a slab model of the monoclinic ZrO$_2$ (111) surface (P21/c, free-standing, 5 cation layers) (p(1×2) cell, clean slab) was studied in r²SCAN+rVV10 (remark: the same calculation in HSE06 missed its lab check; the k-mesh can miss a band edge), where its ionization energy from the bulk VBM averaged over both surfaces equals 7.20 eV.
an unsupported 4-cation-layer (001) slab cleaved from ferroelectric o-Hf$_{0.5}$Zr$_{0.5}$O$_2$ (Pca21) (polar axis [001], Hf planes alternating with Zr planes, 1×2 cell, 1 × (O²⁻ adsorbed on the + face, O²⁻ removed from the − face) per 53 Å² cell) was studied in one-shot HSE06 on r²SCAN+rVV10 orbitals and geometries (remark: this method missed its lab check; it may have no barrier to the lower form; only metastable; the k-mesh can miss a band edge), where its depth of the bulk valence band maximum below the vacuum level of the positive polar face equals 9.18 eV and its ionization energy (IE) from the bulk VBM at the face with negative polarization charge equals 8.45 eV.